First-principles data

## InGaZnO4 (R3m) with Sn on 25% of the Zn sites (3.1×10²¹ cm⁻³), crystal with Ga and Zn in separate layers, periodic array of neutral dopants, at the undoped r2SCAN lattice, no spin-orbit coupling
HSE06 on r2SCAN geometries results
remark: not checked against measurements; the valence band edge is ill-defined
computed mean energy of the Sn s level in the gap (above the valence band edge): 3.06 eV
computed bottom of the Sn s level in the gap (above the valence band edge): 2.87 eV
computed top of the Sn s level in the gap (above the valence band edge): 3.30 eV
filling of the Sn s level in the gap: 100 %
share on Sn of the Sn s level in the gap: 32 %